Calculated properties

[SOGGA] Cu1 Sn4 Ti1 (P4/mcc, tetragonal): density of states within about 0.4 eV of the Fermi energy = 0.647 states/eV per atom